Computed values

NiAuSn₈(0 1 0) (space group C222), 5.8 Å film / DFT (LDA) (remark: doubtful) / electronic density of states near the Fermi level (within about 0.2 eV): 0.193 states/eV per atom
Ga₂AuBi₃(112̄0) (space group P6/mmm), 10.9 Å film / DFT-PBEsol (remark: doubtful) / electronic density of states near the Fermi level (within about 0.2 eV): 0.398 states/eV per atom
GaAlNP (space group R3m) / PBE+D3(BJ) / electronic density of states near the Fermi level (within about 0.2 eV): 0.156 states/eV per atom / average Fermi velocity: 4.746 10⁵ m/s
VRuN(1 0 0) (space group I4̄m2), 8.1 Å film / DFT-PBE / electronic density of states near the Fermi level (within about 0.2 eV): 0.734 states/eV per atom